First-principles data

hafnium zirconate (HfZrO₄) (space group Pc), Y substitutional on Zr, polar orthorhombic phase, Hf and Zr in alternate (001) planes, charge +1, spin 1, about C1 symmetry, nucleus: O with 2 Zr at 2.07 to 2.15 Å and 1 Hf at 2.16 Å, 2.58 Å from the atom with the most spin by HSE (remark: a lower, rearranged state exists) => principal component of A(¹⁷O) with the smallest absolute value -0.56 MHz, principal component of A(¹⁷O) with the second-largest magnitude 1.44 MHz, ¹⁷O principal hyperfine coupling constant (largest in magnitude) -19.0 MHz, core correction A1c to the ¹⁷O Fermi-contact hyperfine coupling 6.17 MHz